First-principles data

| formula | symmetry | case | method | result |
|---|---|---|---|---|
| ordered Ga₀.₇₅Al₀.₂₅P | R3m | - | DFT-PBEsol | hole effective mass mh* harmonically averaged over directions 0.234 m0 |
| ordered In₀.₂₅Ga₀.₇₅Se | Cm | - | GLLB-SC | hole effective mass mh* harmonically averaged over directions 0.294 m0 |
| ordered In₀.₅Al₀.₅N | Pna2₁ | +2% uniaxial deformation along [010] | DFT-r2SCAN | hole effective mass mh* harmonically averaged over directions 0.551 m0; E(ε) − E(0) 3.451 meV per atom; σ (uniaxial, tension positive) 4.470 GPa |
| Al₂BaO₆Zr | P2₁/m | - | DFT (LDA) | hole effective mass mh* harmonically averaged over directions 1.450 m0 |